DFT results

According to HSE06@PBE, KNa2Sb in Fm-3m (-0.8% biaxial strain in the (001) plane) has a calculated direct band gap of 1.480 eV. When KNa2Sb (cubic, AlCu2Mn type, Fm-3m) is measured, the band gap is 1.0 eV (p-type).

At the HLE17 level, Cs2 Ge1 Te4 Zn1 in No. 121 shows a calculated direct band gap of 1.519 eV.

At the hybrid DFT (HSE06) level, GaAl3BAs5 in R3m (-1.5% biaxial strain in the (0001) plane) shows a calculated direct band gap of 1.083 eV, an elastic strain energy of 5.323 meV/atom and an average of the two in-plane principal stresses (tension taken as positive) of -2.749 GPa.

According to hybrid DFT (HSE06), Pb6CdTe7 in I4/mmm has a calculated direct band gap of 1.265 eV.